Calculated properties

* monoclinic manganese chromium oxide Mn<sub>2</sub>CrO<sub>6</sub> (#12): r²SCAN max. atomic moment 2.48 μB, saturation magnetization 0.00 T, lowest energy among non-FM spin configurations, referenced to FM -19 meV per magnetic atom
* cubic silver palladium fluoride AgPdF<sub>3</sub> (#221): r2SCAN linear response, mean field molecular-field Néel point from a linear-response calculation 1142 K